Formula	Symmetry	Case	Theory	Energy to exchange two nearby atoms [eV]
scandium niobium oxide ScNb$_{2}$O$_{6}$	P2$_{1}$/c, monoclinic	Nb–Sc antisite pair, charge: 0	r2SCAN meta-GGA	-0.27
half-Heusler LiInSn	-	In–Sn antisite pair, charge: 0	r2SCAN meta-GGA	0.22
calcium vanadium oxide CaV$_{2}$O$_{4}$	P2$_{1}$/c, monoclinic	Ca–V antisite pair, charge: 0	r²SCAN+U	2.61
SbO(AsO$_{4}$)	P2$_{1}$2$_{1}$2$_{1}$, orthorhombic	As–Sb antisite pair, charge: 0	r2SCAN meta-GGA	1.82